DFT results

Within r2SCAN+rVV10, a Cl atom (bonded to 3 Cu of the surface; one of 2 alike) of reacted GeCl2 (split into Ge (on Cu) and 2 × Cl (on Cu)) on bare Cu(111) (coverage 1.14 per nm²) (remark: other products may be lower) is found to have a shortest bond length Cl-Cu (to the surface) of 2.36 Å, a longest bond length Cl-Cu (to the surface) of 2.37 Å and a height above the adsorbate-free surface's top heavy atom of 1.9 Å.